Computed values

Q: What does PBEsol on r2SCAN+rVV10 geometries give for an isolated slab with 6 metal-atom layers built from bulk P21/c HfO$_{2}$ in the (111) orientation (bare, doped with 2 N for O and 1 O vacancy per 49 Å² cell, dopants in the outermost cation layer) (remark: the same calculation in r2SCAN+rVV10 missed its lab check)?
A: The ΔE$_{seg}$ referenced to the centre of the slab (negative favours segregation) is -0.562 eV per N.

Task: estimate the LDA on r2SCAN+rVV10 geometries result for a free-standing (101) film of 6 cation layers cut from anatase (I41/amd) TiO2 (2×1 cell, bare, doped with 2 N for O and 1 O vacancy per 39 Å² cell, dopants in the second cation layer) (remark: the same calculation in r2SCAN+rVV10 missed its lab check).
Answer: ΔE$_{seg}$ referenced to the centre of the slab (negative favours segregation) -0.002 eV per N